DFT results

Crystal & Case & Method & Remark & Result \\
\hline
reaction MoHCp2Cl* + H* → MoCp2Cl* + H2* on Mo(110) & - & RPBE//rev-vdW-DF2 & this method puts whole depositions too far uphill; an adsorbate's ring lies on the surface, and has nearly left its metal & energy of reaction with all species adsorbed separately 0.90 eV \\
HCOOH(ads) → COOH(ads) + H(ads) on acetylacetonate-covered Ir(211) (1.6 ligands/nm²) & 1.82 nm² cell, acac: acetylacetonate & optB88-vdW//rev-vdW-DF2 & not checked against measurements; the layer rearranges into a lower form than its reference; the layer has a lower arrangement that the search missed; the search may have missed a lower arrangement of the layer & energy of reaction with all species adsorbed separately -1.11 eV \\
the reaction CoCp(CO)* → Co(CO)* + (Cp)* on Co/Si-terminated CoSi2(110) & - & RPBE//rev-vdW-DF2 & this method puts whole depositions too far uphill & energy of reaction with all species adsorbed separately -0.52 eV \\
fluorinated rutile GeO2(110), with 5.6 terminal F and 5.6 bridging F per nm² & etch step *GeF2 + *O + HF(g) + H2O(g) → *GeF2-F + *O-H + H2O(g) (HF splitting its H-F bond over GeF2 and O, with H2O as the proton's relay), at a site with one Ge that starts bonded to O at 1.84, O at 1.84, O at 1.86, O at 1.86, F at 1.92 and F at 1.92 Å, 1.07 nm² cell & RPBE//r²SCAN+rVV10 & not checked against measurements; other bonds change too; sensitive to the slab's thickness & energy of the separated products relative to the separated reactants 2.12 eV \\
PtF₂* + H* → PtF* + HF* on Pt(111) & - & optB88-vdW//rev-vdW-DF2 & this method puts whole depositions too far uphill & energy of reaction with all species adsorbed separately -0.49 eV \\
bare α-quartz SiO2(0001), closed by siloxane bridges & etch step (*O)4Si + HF(g) → (*O)3SiF + *OH (HF breaking the Si-O back bond), in-plane supercell area: 1.44 nm2 & RPBE//r²SCAN+rVV10 & not checked against measurements & reaction energy relative to the separated reactants, at the most favorable site found -0.86 eV \\
cleavage of one Al–Cl bond in adsorbed Al(CH₃CH(CH₂)CH₃)Cl₂ to give adsorbed Al(CH₃CH(CH₂)CH₃)Cl and Cl on Al-terminated Ni₂Al₃(101̄1) & - & optB88-vdW//rev-vdW-DF2 & this method puts whole depositions too far uphill & energy of reaction with all species adsorbed separately 0.22 eV \\
the reaction CH3CH2I* → CH3CHI* + H* on Ru(0001) precovered with 4.9 I per nm² & 1.02 nm² cell & rev-vdW-DF2 & not checked against measurements & energy of reaction with all species adsorbed separately 0.37 eV \\
scission of surface-bound Hf(NH)Br into surface-bound HfBr and NH on the Hf/N termination of HfN(100) & - & RPBE//rev-vdW-DF2 & this method puts whole depositions too far uphill & energy of reaction with all species adsorbed separately 2.15 eV \\
elementary step HCN* + * → CN* + H* on Rh(100) & - & RPBE//rev-vdW-DF2 & not checked against measurements & energy of reaction with all species adsorbed separately -0.06 eV \\
the reaction N(CH3)3* → CH3N(CH2)CH3* + H* on Al/Cu-terminated θ-CuAl2(101) & - & rev-vdW-DF2 & not checked against measurements & energy of reaction with all species adsorbed separately 0.36 eV \\
AlClI₃* → AlClI₂* + I* step on a η2-CuAl(001) slab with Al/Cu termination, Miller indices referred to axes b < c < a & - & rev-vdW-DF2 & this method puts whole depositions too far uphill & energy of reaction with all species adsorbed separately -0.19 eV \\
a-GeS₂ & reaction Ge-S + H2 → Ge-H + H-S of one molecule with one Ge-S bond, site selected as typical, Ge–S distance 2.26 Å, first shell of 4 S for the attacked Ge and 2 Ge for the leaving S, Ge–S–Ge = 82° & r²SCAN on r²SCAN+rVV10 geometries & the same calculation in r2SCAN+rVV10 missed its lab check on reaction energies; a learned potential made the glass & energy change on reaction, starting from the free gas and the gas-free glass (negative when favoured) 0.39 eV \\
the reaction CH3NH2* → CH3* + NH2* on Mo/Si-terminated tetragonal MoSi2(110) & - & RPBE//rev-vdW-DF2 & not checked against measurements & energy of reaction with all species adsorbed separately 0.06 eV \\
SiH₂Cl₂(ads) → SiHCl₂(ads) + H(ads) on Mo₃Si(110) (Si termination, I precoverage 5.9 nm⁻²) & periodic surface cell of 1.35 square nanometres & optB88-vdW//rev-vdW-DF2 & not checked against measurements; an adsorbed state may be short-lived & energy of reaction with all species adsorbed separately 1.09 eV \\
hydroxylated α-Al₂O₃(0001), with 15.3 bridging OH per nm² & reaction O-AlMe(OiPr)* + O → O-Al(OiPr)(CH2)* + OH (hydrogen abstraction by a radical; following O-H* + AlMe2(OiPr) → O-AlMe(OiPr)* + CH4; the grafted Al is bonded to one O and one OH of the surface), computational cell spanning 1.37 nm^2 & RPBE//r²SCAN+rVV10 & not checked against measurements & energy of the separated products relative to the separated reactants -0.19 eV \\
dissociation of adsorbed SiHCl into adsorbed SiH and Cl on Ni/Si-terminated NiSi(010) (b < a < c setting) & - & optB88-vdW//rev-vdW-DF2 & not checked against measurements & energy of reaction with all species adsorbed separately -0.19 eV \\
Si₂H₆* → SiH₃SiH₂* + H* step on Si-terminated NbSi₂(101̄2) at a CH₃ precoverage of 7.8 nm⁻² & periodic surface cell of 1.53 square nanometres & r²SCAN+rVV10//rev-vdW-DF2 & not checked against measurements; the surface itself rearranges; an adsorbed state may be short-lived; it may split as it lands; the layer rearranges into a higher form than its reference, and a lower one may exist; may include a further rebuilding of the surface & energy of reaction with all species adsorbed separately -0.83 eV \\
the reaction CH2OH* → CH2* + OH* on Si-terminated ZrSi2(021) (axes c < a < b) & - & r²SCAN+rVV10//rev-vdW-DF2 & not checked against measurements & energy of reaction with all species adsorbed separately -1.37 eV \\
α-AlF₃(011̄2) + 1 AlF₃ & ligand transfer F* + Sn(acac)2 → acac* + SnF(acac), which hands acac to the added Al atom (originally bonded to 5 F), in-plane supercell area: 1.92 nm2 & rev-vdW-DF2//r²SCAN+rVV10 & not checked against measurements; the product has a lower form & ΔE_rxn from the most strongly bound state found to the separated products 2.33 eV \\
hydroxyl-covered monoclinic ZrO₂(001) bearing 7.5 μ-OH per nm² & etch step HCl(g) → Cl (on 1 Zr) + H (on 1 O) (HCl splitting its H-Cl bond, starting over Zr and O), lateral cell size: 1.07 nm² & HSE06-D3(BJ)//r²SCAN+rVV10 & not checked against measurements & reaction energy ΔE_r (product relative to isolated reactants) -1.57 eV \\
the reaction Al(CH3CH(CH2)CH3)2(EtCp)* → Al(CH3CH(CH2)CH3)(EtCp)* + CH3CH(CH2)CH3* on Al-terminated NiAl(100) & - & RPBE//rev-vdW-DF2 & this method puts whole depositions too far uphill; a bond is so stretched that an adsorbate may be little more than its pieces; an adsorbate's ring lies on the surface, and has nearly left its metal & energy of reaction with all species adsorbed separately -0.87 eV \\
non-crystalline Si₂N₂O with functional groups at areal densities of 1.7 nm⁻² (NH₂), 3.4 nm⁻² (OH) and 3.4 nm⁻² (NH) & etch step (*NH)2(*O)SiF + HCl(g) → (*NH)2SiClF + *OH (HCl breaking the Si-O back bond), site: Si, initial bonds (Å): F 1.59, O 1.64, N 1.69, N 1.71, bond broken: 1.64 Å, cell area: 1.18 nm² & RPBE//r²SCAN+rVV10 & not checked against measurements; one patch of a glass that a learned potential made; one site of one small amorphous model; the surface is metastable, as it has a lower form & reaction energy at the most favourable site found (product relative to separated reactants) 0.03 eV \\
elementary step CH₃CH(CH₃)NCHCHNC(CH₃)CH₃* + * → CH₃CH(CH₃)NCHCNC(CH₃)CH₃* + H* on Ni(111) & - & RPBE//rev-vdW-DF2 & not checked against measurements & energy of reaction with all species adsorbed separately -0.21 eV \\
*SiH₂F₂ → *SiHF₂ + *H on Mo₅Si₃(110) (Si-terminated) & - & RPBE//rev-vdW-DF2 & not checked against measurements & energy of reaction with all species adsorbed separately -0.68 eV \\
otherwise clean InP(110) & reaction Cl* + H* → HCl(g) (recombinative desorption) at two top atoms that face each other across a trough (In-Cl and P-H), 1.47 nm² cell & HSE06-D3(BJ)//r²SCAN+rVV10 & not checked against measurements & net reaction energy to the desorbed, separated products 1.40 eV; E_rxn, adsorbed final state, no desorption 1.01 eV; desorption energy of the gaseous product 0.38 eV \\
hydroxylated cubic bixbyite In₂O₃(111) with 3.4 bridging OH groups per nm² & reaction O-H* + Ga(NMe2)3 → O-Ga(NMe2)2* + HNMe2 (first ligand exchange), 1.78 nm² simulation cell & HSE06-D3(BJ)//r²SCAN+rVV10 & not checked against measurements; the path is probably at a poor site & overall reaction energy, from separated reactants to separated products -2.20 eV; E(adsorbed products) − E(separated reactants), before desorption -2.01 eV \\
Si(110), with one H on each top Si atom & etch step (*Si)(*SiH)2SiH + H2O2(g) → (*SiH)2SiH(OH) + *Si(OH) (H2O2 breaking the Si-Si back bond), 1.25 nm² cell & HSE06-D3(BJ)//r²SCAN+rVV10 & not checked against measurements & reaction energy ΔE_r (product relative to isolated reactants) -4.19 eV \\
elementary step COH* → OH* + C* on CoAl(110) with mixed Al/Co termination & - & RPBE//rev-vdW-DF2 & not checked against measurements & energy of reaction with all species adsorbed separately 0.08 eV \\
reaction Ti(CH3CH(CH3)O)* → Ti(CH3CH(CH2)O)* + H* on Si/Ti-terminated Ti5Si3(0001) & - & r²SCAN+rVV10//rev-vdW-DF2 & this method puts whole depositions too far uphill; run without spin, with rev-vdW-DF2's change with spin added; the program warned about an electronic state & energy of reaction with all species adsorbed separately -1.61 eV \\
amorphous Si₄₂C₁₀O₆₄ cell representing H-free SiOC with 9 at.% C & reaction Si-C + CH3OH → Si-OCH3 + H-C of one molecule with one Si-C bond, reactive Si–C bond of 1.97 Å, one chosen for a low product, attacked Si bound to 3 O and 1 C, leaving C bound to 4 Si, angles 100°, 110° and 111° to the bond & rev-vdW-DF2 on r²SCAN+rVV10 geometries & the same calculation in r2SCAN+rVV10 missed its lab check on reaction energies; the glass is a bond-switching model & energy change on reaction, starting from the free gas and the gas-free glass (negative when favoured) -2.51 eV \\
θ-TaN(0001), with a full layer of NH in the places of the next N & reaction N-TaCl4* + H → N-TaCl3* + HCl (ligand's removal by a hydrogen atom; following N-H* + TaCl5 → N-TaCl4* + HCl; the grafted Ta is bonded to one N of the surface), 0.89 nm² cell & RPBE//r²SCAN+rVV10 & not checked against measurements; a structure isn't fully relaxed; its electronic state is in doubt; other bonds change too & E(adsorbed products) − E(separated reactants), before desorption -2.81 eV; desorption energy of the gaseous product 0.14 eV \\